DFT results

With r2SCAN, for the best-conducting or the mean polarisation, we obtain for LuPdGa2 (Cmcm) an energy of the lowest plasmon for the best-conducting or the mean polarisation of 14.42 eV.